{"formula": "Ti2TaRh", "sg": "P4/mmm", "xc": "PET-OMat-S (machine-learned potential)", "polycrystalline shear modulus in the Voigt-Reuss-Hill approximation [GPa]": 38.71, "modulus of elasticity (Hill average) [GPa]": 107.6, "C11 [GPa]": 194.3, "C12 [GPa]": 183.0, "C13 [GPa]": 126.2, "C33 [GPa]": 209.2}
{"formula": "tetragonal Ag₂LaPtGa", "sg": "#107", "xc": "PBEsol", "E_form [eV/atom]": -0.55}
{"formula": "hcp cadmium", "sg": "#194", "xc": "optPBE-vdW", "lowest optical phonon frequency at Γ (imaginary shown as negative) [cm-1]": 27.63}
{"formula": "tetragonal ordered Sn₀.₅Ge₀.₅Te", "sg": "#123", "xc": "r²SCAN", "highest zone-center phonon frequency of the computed cell [cm-1]": 100.2}
{"formula": "monoclinic SrZnSO₅", "sg": "#15", "xc": "HSE06", "density [g/cm3]": 4.987, "average nearest-neighbor distance [Å]": 1.790, "lattice parameter a [Å]": 6.242, "unit-cell parameter b [Å]": 8.949, "c-axis lattice parameter [Å]": 6.730, "angle between the a and c axes of the conventional cell [deg]": 110.1}
{"formula": "V2MoCr", "sg": "F-43m", "case": "+3% biaxial strain in the (001) plane", "xc": "HSE06", "lowest optical phonon frequency at Γ (imaginary shown as negative) [cm-1]": 225.1}
{"formula": "rhombohedral VS₂ (vanadium disulfide)", "sg": "#166", "case": "biaxial ε∥ = +1.6%, (0001) plane", "xc": "TM", "mean density of states in a window of roughly ±0.2 eV centred on EF [states/eV per atom]": 0.429, "average vF [10⁵ m/s]": 3.347, "spin polarisation of the electronic states near the Fermi level [%]": 0.86, "largest atomic spin magnetic moment [Bohr magnetons]": 0.711}
{"formula": "Ag2HgSiSTe3", "sg": "Cm", "xc": "PBEsol+U", "hole eff. mass (directional harmonic avg.) [m0]": 0.144}